formula & method & remark & forward barrier Ea,fwd, referenced to the adsorbed reactant [eV] \\
\hline
the reaction NH2NH* → NHNH* + H* on Mo(321) & r²SCAN+rVV10//rev-vdW-DF2 & the same calculation in rev-vdW-DF2 missed its lab check & 0.83 \\